First-principles data

We ran transition-state theory on r2SCAN+rVV10 on the reaction Ru(tmm)(CO)3 → C7H5O3Ru* + H* (by C-H scission; Ru(tmm)(CO)3 = tricarbonyl(trimethylenemethane)ruthenium) at a full inhibitor layer of aniline (bound by aniline → C6H6N* + ½ H2; 2.7 per nm²), less one molecule per cell, on bare W(110) (1.48 nm² cell, gas at 10 Pa) (remark: not checked against measurements; with estimated vibrations) and found that its k_B T² d ln k/dT for the reaction from the adsorbed state at 250 °C is 0.53 eV, its log10 of the first-order pre-exponential factor for reaction of the adsorbed species in s⁻¹ at 250 °C is 13.1, its log10 of the rate constant from the adsorbed state in s⁻¹ at 250 °C is 8.0, its log10 of the backward rate constant (s⁻¹) at 250 °C is 5.2 and its log10 of the fraction of impinging molecules that react at 250 °C is 0.0. When the reaction C8H20NSi* + H2 → SiMe2(nBu)(NMe2) + H* at a full inhibitor layer of butyl(dimethylamino)dimethylsilane (bound by SiMe2(nBu)(NMe2) → SiC8H20N* + ½ H2; 1.3 per nm²) on bare copper(111) (1.48 nm² surface unit cell, gas-phase pressure of 10 Pa) is calculated with transition-state theory on r2SCAN+rVV10 (remark: this method missed its lab check on layers' densities and losses), the k_B T² d ln k/dT for the reaction from the adsorbed state at 250 °C is 0.55 eV, the log10 of the first-order pre-exponential factor for reaction of the adsorbed species in s⁻¹ at 250 °C is 10.2, the log10 of the rate constant from the adsorbed state in s⁻¹ at 250 °C is 4.9, the log10 of the backward rate constant (s⁻¹) at 250 °C is -1.4, the k_B T² d ln k_des/dT for the gaseous product at 250 °C is 1.29 eV and the log10 of the frequency factor for desorption of the gaseous product in s⁻¹ at 250 °C is 18.0. We ran transition-state theory on r2SCAN+rVV10 on the reaction O-H* + HfCl4 → O-HfCl3* + HCl on amino-functionalized HfO2(001) (monoclinic phase, μ-NH2 coverage 3.8/nm², μ-OH coverage 3.8/nm²) (1.06 nm² surface unit cell, gas-phase pressure of 10 Pa) (remark: this method missed its lab check on sticking probabilities; the slab has a lower form) and found that its k_B T² d ln k/dT for the reaction from the adsorbed state at 250 °C is 1.05 eV, its log10 of the first-order pre-exponential factor for reaction of the adsorbed species in s⁻¹ at 250 °C is 12.7, its log10 of the rate constant from the adsorbed state in s⁻¹ at 250 °C is 2.6, its log10 of the backward rate constant (s⁻¹) at 250 °C is 2.2 and its log10 of the fraction of impinging molecules that react at 250 °C is 0.0. When the reaction Mo(cht)(CO)3 → Mo(cht)(CO)2* + CO* (Mo(cht)(CO)3 = tricarbonyl(cycloheptatriene)molybdenum) at a full inhibitor layer of acetic acid (bound by AcOH → C2H3O* + O* + ½ H2; 3.9 per nm²) on bare molybdenum(110) (1.54 nm² surface unit cell, gas-phase pressure of 10 Pa) is calculated with transition-state theory on optB88-vdW//r2SCAN+rVV10 (remark: not checked against measurements; a spectator ligand has slipped on or left its metal; from a constrained structure, not a true saddle; the top may be a constrained point on the way into the layer; with estimated vibrations), the k_B T² d ln k/dT for the reaction from the adsorbed state at 250 °C is 1.16 eV, the log10 of the rate constant from the adsorbed state in s⁻¹ at 250 °C is -1.5 and the log₁₀ of the forward reaction rate per surface site (s⁻¹) at 250 °C, back reaction ignored is -7.3. We ran transition-state theory on optB88-vdW//r2SCAN+rVV10 on the reaction Mo(CO)6 → Mo(CO)5* + CO* at a full inhibitor layer of aniline (bound by aniline → C6H6N* + ½ H2; 4.5 per nm²) on clean TiN(100) surface (1.78 nm² surface unit cell, gas-phase pressure of 10 Pa) (remark: not checked against measurements; from a constrained structure, not a true saddle; the inhibitors move aside, over an unknown barrier; with estimated vibrations) and found that its k_B T² d ln k/dT for the reaction from the adsorbed state at 250 °C is 4.18 eV, its log10 of the rate constant from the adsorbed state in s⁻¹ at 250 °C is -29.7 and its log10 of the fraction of impinging molecules that react at 250 °C is -43.1. We ran transition-state theory on HSE06-D3(BJ)//r2SCAN+rVV10 on the reaction O-H* + NiCp2 → O-Ni(C5H5)* + CpH (NiCp2 = bis(cyclopentadienyl)nickel) on amorphous SiO2 with 4.1 OH per nm² (1.45 nm² cell, gas at 10 Pa) (remark: r2SCAN+rVV10 missed its lab check on sticking probabilities; one patch of a glass that a learned potential made; the adsorbed and transition states count from slightly different forms of the surface; the reference surface relaxed to a lower form; the slab has a lower form) and found that its k_B T² d ln k/dT for the reaction from the adsorbed state at 250 °C is 0.94 eV and its log10 of the rate constant from the adsorbed state in s⁻¹ at 250 °C is 3.3. When the reaction Ru(EtCp)2 → C14H17Ru* + H* (by C-H scission; Ru(EtCp)2 = bis(ethylcyclopentadienyl)ruthenium) at a full inhibitor layer of 1,3-diisopropylimidazol-2-ylidene (bound by IiPr → C9H15N2* + ½ H2; 1.9 per nm²), less one molecule per cell, on bare ruthenium(0001) (1.57 nm² surface unit cell, gas-phase pressure of 10 Pa) is calculated with transition-state theory on optB88-vdW//r2SCAN+rVV10 (remark: not checked against measurements; with estimated vibrations), the k_B T² d ln k/dT for the reaction from the adsorbed state at 250 °C is 0.08 eV, the log10 of the rate constant from the adsorbed state in s⁻¹ at 250 °C is 12.3, the log10 of the backward rate constant (s⁻¹) at 250 °C is 7.0 and the log10 of the fraction of impinging molecules that react at 250 °C is 0.0.